Computed values

compound & case & functional & remark & C 1s XPS chemical shift vs. C bonded to 3 H and N in gas-phase Ta[N(CH3)2]5 (adsorbate-free surface work function added) [eV] \\
\hline
clean Ru(0001) surface & C atom (bonded to 3 H and N; one of 8 alike) of intact adsorbed Ta(NMe2)5, surface coverage 0.99 nm⁻² & RPBE ΔSCF on r2SCAN+rVV10 geometries & not checked against measurements; at best metastable, as a reacted form is lower & -0.19 \\